Simulation summary

α-cristobalite SiO2(101) with 4.9 single silanols per nm², reaction Ga-O-H* + SiH(NMe2)3 → Ga-O-SiH(NMe2)2* + HNMe2 (next cycle's ligand exchange; following O-H* + GaMe3 → O-GaMe2* + CH4 and then O-GaMe2* + H2O → O-GaMe(OH)* + CH4 and then O-GaMe(OH)* + H2O → O-Ga(OH)2* + CH4; the grafted Ga is bonded to one O and one OH of the surface), 1.63 nm² cell / HSE06-D3(BJ)//r2SCAN+rVV10 (remark: not checked against measurements; includes a rearrangement after desorption; the by-product is still bonded; the starting surface has a lower form) / volatile by-product desorption energy -0.38 eV